At the rev-vdW-DF2 level, ordered MnSe$_{0.5}$Te$_{0.5}$ (space group P$\bar{6}$m2) (+1.6% biaxial strain in the (0001) plane) shows a highest spin moment of any atom of 3.972 Bohr magnetons.
According to hybrid DFT (HSE06), Mn2NiO3 (space group P-3m1) has a highest spin moment of any atom of 4.552 Bohr magnetons.